{"formula": "Heusler FeCo2Ge", "case": "substitutional Cu on the Fe site, on 1 of 8 sublattice sites", "xc": "DFT (PBEsol)", "ΔE_sub [eV]": -0.1}
{"formula": "geikielite (MgTiO3)", "sg": "R-3", "case": "Ru substituting for Ti, 1 in 14", "xc": "DFT (PBEsol)", "ΔE_sub [eV]": 7.4}
{"formula": "Nb3MoN4", "sg": "P-6m2", "case": "C substituting for N (next to 6 Nb), 1 in 16", "xc": "MS1", "remark": "doubtful: it includes the strain energy of another functional's geometry", "ΔE_sub [eV]": 1.0}
{"formula": "D022 TaPd3", "sg": "I4/mmm", "case": "Al substituting for Ta, 1 in 9", "xc": "r2SCAN+SOC", "remark": "doubtful: it includes the strain energy of another functional's geometry", "ΔE_sub [eV]": -0.5}
{"formula": "Au4InSn2", "sg": "Pbam", "case": "substitutional Pt on the Au site (next to 2 Au, 2 In and 3 Sn), on 1 of 16 sublattice sites", "xc": "MS1", "remark": "doubtful: it includes the strain energy of another functional's geometry", "ΔE_sub [eV]": -0.3}
{"formula": "Au5BiS4", "sg": "P-1", "case": "substitutional As on the S site (2-fold site), on 1 of 12 sublattice sites", "xc": "r2SCAN meta-GGA", "ΔE_sub [eV]": 0.8}
{"formula": "MgMnAu2", "sg": "P4/mmm", "case": "substitutional Zn on the Mn site, on 1 of 8 sublattice sites", "xc": "r2SCAN meta-GGA", "ΔE_sub [eV]": 0.2}
{"formula": "Ba3SrPt2O9", "sg": "P-3m1", "case": "substitutional K on the Ba site (9-fold site), on 1 of 6 sublattice sites", "xc": "vdW-DF-cx", "remark": "doubtful: it includes the strain energy of another functional's geometry", "ΔE_sub [eV]": 4.0}